DFT results

With PBEsol, we obtain for CdHgSTe (R3m) a calculated gap between filled and empty levels of 0.000 eV and a calculated widest gap near the Fermi level of 0.212 eV.

With PBEsol, we obtain for a nickel substitutional on arsenic in BiCa4As (I4mm) (1 in 5) a calculated gap between filled and empty levels of 0.000 eV.

With LDA (VWN), we obtain for a bismuth substitutional on arsenic (site 1 of 4) in ordered GaP0.2As0.8 (R3m) (25% Bi) a calculated gap between filled and empty levels of 0.000 eV.

Calculations on SnSi5 (Fmm2) with PBE yield a calculated gap between filled and empty levels of 0.121 eV.

Calculations on Ga substituting for Si in hexagonal diamond Si (P63/mmc) (25% Ga) with PBEsol yield a calculated gap between filled and empty levels of 0.000 eV.

With PBEsol, we obtain for the neutral phosphorus self-interstitial in Al2Ga4N3P3 (P3m1) (36-atom cell) (remark: doubtful: the moment doesn't fit the electron count, so bands are partly filled on this k-mesh) a calculated gap between filled and empty levels of 0.000 eV.

With r2SCAN, we obtain for Sb substituting for Te in trigonal Te (P3221) (1 in 27) a calculated gap between filled and empty levels of 0.000 eV.

Calculations on the neutral gallium vacancy in GaIn3Te2Se2 (P3m1) (32-atom cell) with r2SCAN yield a calculated gap between filled and empty levels of 0.000 eV.

Calculations on the neutral cobalt vacancy (6-fold site) in cubic Co3O4 (28-atom cell) with AM05 yield a calculated gap between filled and empty levels of 0.000 eV.

With PBEsol, we obtain for Ir2Se3 (Pbcn) a calculated gap between filled and empty levels of 0.052 eV.

With PBE+D3(BJ), we obtain for a neutral Ga vacancy (site 1 of 6) in Ga6P2AsSb3 (Pm) (24-atom cell) a calculated gap between filled and empty levels of 0.000 eV.

With PBE, we obtain for NiRuSi2 (Pmn2_1) a calculated gap between filled and empty levels of 0.000 eV.